Computed values

Crystal; Functional; Remark; Ta-N internuclear distance to the outgoing ligand in the undissociated reactant [Å]; Total Wiberg-Mayer bond index to the leaving ligand; Relaxed force constant of the cleaved bond, before cleavage [N/m]; Bader charge of the leaving ligand in the reactant [e]; Vertical electronic dissociation energy (unrelaxed fragments) [kJ mol⁻¹]
gas-phase reaction Ta(NEt)(NEt2)3 → Ta(NEt)(NEt2)2 + NEt2; PBE0-D3(BJ); -; 2.002; 0.91; 318; -0.56; 416
gas-phase reaction TaO(NEtMe)3 → TaO(NEtMe)2 + NEtMe; PBE0-D3(BJ); -; 1.987; 0.95; 349; -0.53; 410
gas-phase reaction TaCl3(NH2)2 → TaCl3(NH2) + NH2; PBE0-D3(BJ); -; 1.961; 1.06; 380; -0.48; 442
the gas-phase reaction Ta(NEt)(NEtMe)3 → Ta(NEt)(NEtMe)2 + NEtMe; PBE0-D3(BJ); -; 1.997; 0.92; 332; -0.55; 409
the gas-phase reaction TaCl4(NHtBu) → TaCl4 + NHtBu; PBE0-D3(BJ); -; 1.917; 1.22; 378; -0.35; 439
the gas-phase reaction TaO(NH2)3 → TaO(NH2)2 + NH2; PBE0-D3(BJ); a structure keeps a stray imaginary mode; 1.983; 1.00; 364; -0.56; 457
the gas-phase reaction Ta(NMe2)2 → Ta(NMe2) + NMe2; PBE0-D3(BJ); -; 1.929; 1.17; 393; -0.54; 407